formula  space group  functional  result
L12 AgCu3  -  PBEsol  minimum optical phonon frequency ω_min at the Γ point (imaginary modes negative) 133.9 cm^-1
BaMgSe2  Pmmn  r2SCAN  ΔE_f -1.90 eV atom⁻¹
HfIrPtNi  Pmmm  LDA  magnetization M 0.00 μ_B/atom
CaTiF5  C2/c  PBEsol  magnetization M 0.14 μ_B/atom